| Compound | System | Functional | Remark | Result |
|---|---|---|---|---|
| CHCHCCHCH_ad → CHCHCCHC_ad + H_ad on TiSi2(021) (C49 phase, Si termination, axes b > c > a) | - | harmonic transition-state theory on RPBE//rev-vdW-DF2 | - | log10 of the forward rate constant in s⁻¹ (200 °C) 6.0; log10 of the forward rate constant in s⁻¹ (300 °C) 7.3; log10 of the forward rate constant in s⁻¹ (400 °C) 8.2; log10 of the backward rate constant in s⁻¹ (300 °C, per site at unit coverages) 9.4 |
| elementary step SiH2Cl* + * → SiH2* + Cl* on Ni(111) | - | harmonic transition-state theory on rev-vdW-DF2 | this method missed its lab check on barriers | log10 of the forward rate constant in s⁻¹ (200 °C) 9.1; log10 of the forward rate constant in s⁻¹ (300 °C) 9.7; log10 of the forward rate constant in s⁻¹ (400 °C) 10.0; log10 of the backward rate constant in s⁻¹ (300 °C, per site at unit coverages) 7.9 |
| reaction Ru(PhEt)(chd)* → Ru(PhEt)* + chd* on Ru(0001) | PhEt: ethylbenzene, chd: 1,3-cyclohexadiene | harmonic transition-state theory on r2SCAN+rVV10//rev-vdW-DF2 | the same calculation in rev-vdW-DF2 missed its lab check on barriers; the path may rise further; only an estimate, as no saddle converged | log10 of the forward rate constant in s⁻¹ (200 °C) -5.0; log10 of the forward rate constant in s⁻¹ (300 °C) -1.8; log10 of the forward rate constant in s⁻¹ (400 °C) 0.5; log10 of the backward rate constant in s⁻¹ (300 °C, per site at unit coverages) -23.3; log10 of the reaction probability per collision from the gas (300 °C) 0.0 |
| elementary step CH3C(C)OH* + * → CH3C(C)O* + H* on Rh(111) | - | harmonic transition-state theory on rev-vdW-DF2 | this method missed its lab check on barriers | log10 of the forward rate constant in s⁻¹ (200 °C) 9.1; log10 of the forward rate constant in s⁻¹ (300 °C) 9.9; log10 of the forward rate constant in s⁻¹ (400 °C) 10.4; log10 of the backward rate constant in s⁻¹ (300 °C, per site at unit coverages) 9.7 |